Simulation summary

compound; space group; system; theory; result
LiBa3Zr5Ta3O21; Cmc21; -; r2SCAN meta-GGA; "volumetric mass density 6.25 g/cm^3; energy above the convex hull of competing phases 42 meV per atom; E_coh 7.05 eV atom⁻¹"
In2TiO5; Pnma; -; r2SCAN meta-GGA; "optical dielectric constant 4.97; lowest zone-center optical phonon frequency 71 cm^-1; maximum zone-center phonon frequency with LO-TO splitting 847 cm^-1; frequency of the softest polar mode 78 cm^-1; birefringence Δn at zero frequency 1.10"
CaBeSi2As4; I-4; -; HSE06 hybrid DFT; magnetic moment 0.0 μB per atom
ZrNiIr; P63/mmc; -; G0W0 from r2SCAN; "τe at 2 eV (G₀W₀) 9.7 fs; G0W0 electron inelastic mean free path at 2 eV 3.1 nm; G0W0 electron inelastic mean free path at 5 eV 1.1 nm; inelastic lifetime τ of 2 eV holes in the G0W0 approximation 4.5 fs; G0W0 hole inelastic mean free path at 2 eV 0.8 nm"
YAuIn2(0 0 1) slab; I4/mmm; -; r2SCAN meta-GGA; work function 4.1 eV
YNi2B2C; I4/mmm; wavelength: 633, thickness: 10; DFT (PBEsol); "smallest principal plasma frequency ħω_p 4.19 eV; ratio of the two largest principal plasma energies (smaller/larger) 1; optical reflectance for 633 nm light 52 %; plasmonic quality factor −ε1/ε2 at 633 nm 0.00; CIELAB lightness 77; colour coordinate a* 2"
Sn2Sb2Te4S; P-3m1; -; r2SCANh; formation energy per atom -0.2 eV atom⁻¹
PrCuIn; P-62m; -; r2SCAN+rVV10; formation energy per atom -0.5 eV atom⁻¹
Sr7Au5; C2/m; -; r2SCAN+rVV10; "spectral width of the transparent region above the lowest plasmon frequency 0.15 eV; photon-energy span of the hyperbolic band 0.00 eV; chroma 6; CIELAB lightness 86; colour coordinate a* -2; CIE b* 6"
TiOF; P4/mmm; -; r2SCAN+DMFT at 600 K with no U on the anions, paramagnetic; DMFT energy of the lowest plasmon for the most conductive or the average polarisation 2.79 eV
Hf2ZrO; Cc; -; r2SCAN meta-GGA; volume per atom 17 A^3/atom
Bi2Ge2O7; C2/m; -; r2SCAN meta-GGA; effective mass of electrons 0.59 m_e